Calculated properties

## CaNi8 [I4/mmm], N_i^0 defect, supercell size: 27 atoms, reference: pure elements
r2SCAN+rVV10 results
remark: doubtful: it includes the strain energy of another functional's geometry
E_f: -0.30 eV

## BaRh2GeP [I4mm]
r2SCAN+D3(BJ)-ATM+SOC results
D(E) averaged from about 0.2 eV below to about 0.2 eV above EF: 0.378 states/eV per atom

## CaMg2Zn9 [C2/m], (100) facet, t_film = 4.2 Å
HSE06 hybrid DFT results
remark: doubtful: it includes the strain energy of another functional's geometry
surface energy γ: 0.94 J/m^2

## Zr2Ru3PdSi3 [Amm2], (110) facet, t_film = 7.1 Å
r2SCAN meta-GGA results
electron work function: 4.10 eV

## La2PtPd2 [Immm], (010) facet, t_film = 13.3 Å
vdW-DF3-opt2 results
remark: doubtful: it includes the strain energy of another functional's geometry
surface energy γ: 1.16 J/m^2

## YSc8 [I4/mmm], (110) facet, t_film = 6.9 Å
MS1 results
D(E) averaged from about 0.2 eV below to about 0.2 eV above EF: 2.020 states/eV per atom

## ordered Ga0.75Al0.25P [I-42m], In_Ga defect (site 2 of 2), 1 of 15 replaced
PBEsol+D3 results
remark: doubtful: it includes the strain energy of another functional's geometry
ΔE_sub: 0.51 eV

## Au3Ag2In [P-6m2], V_In^0 defect, supercell size: 24 atoms, reference: pure elements
r2SCAN meta-GGA results
remark: doubtful
E_f: -0.16 eV

## TaRu2Fe [Fm-3m], (110) facet, t_film = 8.6 Å
DFT-LDA results
electron work function: 4.78 eV

## Y3Ni6Al2 [Im-3m], Sn substituting for Al, 1 in 8
r2SCAN meta-GGA results
a: 8.911 angstrom
average of the 6 shortest interatomic distances from the doping site: 2.568 angstrom
lattice volume change on a per-atom basis: 1.015 %

## ZnWN2 [P6_3/mmc]
HSE06 hybrid DFT results
calculated bandgap energy: 0.91 eV

## ordered BeZn0.5Cd0.5S0.5Te1.5 [C2]
MACE-MPA-0 (machine-learned potential) results
ΔHf: -0.46 eV per atom

## ordered In0.75Ga0.25Se0.75S0.25 [Pmc2_1]
r2SCAN+D3(BJ) results
electron effective mass: 0.14 mₑ

## Sr2CaAu [Cmcm], Na_Ca defect, 1 of 6 replaced
r2SCAN meta-GGA results
a: 4.239 angstrom
unit-cell parameter b: 13.94 angstrom
c-axis length: 10.39 angstrom
average of the 2 shortest interatomic distances from the doping site: 3.082 angstrom
lattice volume change on a per-atom basis: -0.743 %

## Sc7Ge2Te2 [Imm2]
r2SCAN+rVV10 results
ΔHf: -0.95 eV per atom

## NbAu4 [I4/mmm], (001) facet, t_film = 10.2 Å
DFT (PBEsol) results
surface energy γ: 1.04 J/m^2

## Cs2MoOCl5 [I4mm], (100) facet, t_film = 14.3 Å
HSE12s results
ionization potential (IP): 7.14 eV

## Sc3In3Ga2N8 [C2/m], S substituting for N (site 5 of 5), 1 in 24
r2SCAN meta-GGA results
ΔE_sub: 1.37 eV

## Sc3Ni2In4 [P-6], neutral Ni-on-In antisite (11-fold site), 27-atom cell
HSE06 hybrid DFT results
D(E) averaged from about 0.4 eV below to about 0.4 eV above EF: 0.347 states/eV per atom

## In2Ga3AlAs6 [Pmm2], neutral In-on-Al antisite, 48-atom cell
DD-r2SCANH results
calculated largest energy gap near the Fermi level: 1.086 eV
calculated E_gap (HOMO-LUMO): 1.086 eV

## CuTeSe [P2_13]
PBEsol+SOC results
D(E) averaged from about 0.4 eV below to about 0.4 eV above EF: 0.607 states/eV per atom

## V2NiRu7Si6 [Fmm2]
DFT (PBEsol) results
D(E) averaged from about 0.4 eV below to about 0.4 eV above EF: 0.567 states/eV per atom
VRu4Si3–VNi4Si3 mixing energy (P4/mmm endmembers as reference): 18.62 meV/atom

## Zn4SSePoTe [I-4]
HSE06 hybrid DFT results
orientationally averaged effective hole mass (harmonic average): 0.234 mₑ

## ScHfZnIn [P4mm]
MACE-MPA-0 (machine-learned potential) results
C44: 65.49 GPa
Poisson's ratio νH in the Hill approximation: 0.289
polycrystalline longitudinal elastic wave velocity vl: 4.107 km/s
S-wave velocity of the polycrystalline material: 2.236 km/s
Debye characteristic temperature from elastic data: 272.8 K

## Ti2ZnAl3 [P2/m]
r2SCAN meta-GGA results
average volume per atom: 15.5 Å³/atom

## MgCuAgI4 [I-4]
DFT (PBEsol) results
ΔHf: -0.69 eV per atom

## Rb2HgGeSe4 [I-42m], (001) facet, t_film = 6.9 Å
r2SCAN+D3(BJ)+SOC results
remark: doubtful: it includes the strain energy of another functional's geometry
surface energy γ: 0.69 J/m^2

## Ti4NbCN4 [I4/mmm], (110) surface, 8.5 Å film
DFT (PBEsol) results
surface energy γ: 1.52 J/m^2

## Co3Pd5Ni2 [P3m1]
HSE06 hybrid DFT results
remark: doubtful: the cell isn't fully relaxed
D(E) averaged from about 0.4 eV below to about 0.4 eV above EF: 0.454 states/eV per atom
spin polarization near EF: -44.16 %
max. atomic spin moment ms: 2.351 Bohr magnetons

## Heusler TaCo2Al, Cr_Al defect, 1 of 8 replaced
DFT (PBEsol) results
D(E) averaged from about 0.4 eV below to about 0.4 eV above EF: 0.557 states/eV per atom
spin polarization near EF: 9.65 %
net spin magnetic moment per cell: 18.78 Bohr magnetons
max. atomic spin moment ms: 2.570 Bohr magnetons

## ordered Hf0.5Zr0.5Se0.5Te1.5 [Cm], freestanding sheet, 1-layer slab
r2SCAN+D3(BJ) results
cleavage energy Ecl: 0.35 J/m^2

## RuCo2Ni [R3m], (11-20) facet, t_film = 3.8 Å
HSE06 hybrid DFT results
remark: doubtful: the run may have ended in a false, metastable or unconverged electronic or spin state
electron work function: 4.09 eV